According to r2SCAN, Ca3CuAu3 in C2/m, monoclinic has a worst-axis resistivity scaling figure of merit ρ0 × λ of 25.6 ×10⁻¹⁶ Ω m². According to r²SCAN+rVV10, K2Ce2SnSe6 in C2/m has a shortest Ce–Se bond length of 2.86 Å, a shortest Sn–Se bond length of 2.97 Å and a shortest K–Se bond length of 3.30 Å. At the r²SCAN+U level, Ni2Rh3O8 in C2/m shows a density of electronic states at εF of 0.40 per eV per atom. According to r2SCAN, Mg3Cu2 in P4/mbm has a lightness in the CIE L*a*b* color space of 94, a CIELAB a* (+ red, − green) of 0.00, a CIELAB b* (+ yellow, − blue) of 1 and a CIE 1976 a,b chroma of 1.